r2SCAN+SOC predicts that stannite Cu2HgSnS4 (-2% uniaxial strain along [110]) has a volume of 21.1 A^3/atom.
hybrid DFT (HSE06) predicts that tetragonal AgIn3As2Te2 in P-4m2 has a computed band gap Eg of 0.44 eV.
DFT-PBEsol gives zinc-blende ZnTe (+1.6% uniaxial strain along [111], other dimensions held) (remark: doubtful) a low-frequency dielectric constant of 11.8. In experiments on unstrained ZnTe (zincblende, F-43m), the static permittivity is 10.1 (single crystal).
DFT (r2SCAN) gives rhombohedral In3Al2P4Sb in R3m (+1.5% biaxial strain in the (0001) plane) a cell parameter a of 4.193 Å, a lattice parameter c of 50.77 Å, a D_calc of 4.150 g/cm3, an average nearest-neighbor distance of 2.512 Å, a shortest Sb–neighbor distance in the first coordination shell of 2.647 Å and a longest Sb–neighbour distance in the first coordination sphere of 2.716 Å.
SCAN predicts that orthorhombic La2InGa3Al4 in Amm2 (+1.6% uniaxial strain along [001], other dimensions held) has a near-Fermi-level density of states (DOS, window half-width ≈ 0.2 eV) of 0.489 states/eV per atom.
TM predicts that rhombohedral TlScF6 in R-3 (+1.2% uniaxial strain along [0001]) has a computed band gap Eg of 3.91 eV.
HSE06+D3 gives rhombohedral F in R-3m (at 1.5 GPa) a computed band gap Eg of 5.82 eV.
MACE-MPA-0 (machine-learned potential) gives BaPdAgGa in R3m a heat of formation of -0.47 eV per atom.
DFT-PBEsol predicts that hexagonal RbCsY2Se4 in P-6m2 has a computed band gap Eg of 1.77 eV.
DFT-PBEsol predicts that monoclinic Rb2H2Te in C2/c (+1.6% biaxial strain in the (100) plane) (remark: without LO-TO splitting) has an ω_max(Γ) of 4056 cm⁻¹.
DFT-PBEsol gives monoclinic FeRu3Pt8 in C2/m (remark: not the ground state) a volume of 14.4 A^3/atom.
PET-OMAD-S (machine-learned potential) predicts that monoclinic MgCu2GeTe3Se in Cm has a polycrystalline transverse sound velocity of 1.853 km/s and a Debye temperature from elastic constants of 207.9 K.
BEEF-vdW gives monoclinic Sc3Co6In2Ga in C2/m a heat of formation of -0.25 eV per atom.
MS2 gives tetragonal TaVSi2As2 in P4mm a near-Fermi-level density of states (DOS, window half-width ≈ 0.2 eV) of 0.241 states/eV per atom.
DFT-PBEsol predicts that GaIn3PAs3 in Pmm2 has a volume of 26.0 A^3/atom.
hybrid DFT (HSE06) predicts that Rh2Ga2Ge in P-3m1 (remark: without LO-TO splitting) has an ω_max(Γ) of 235 cm⁻¹.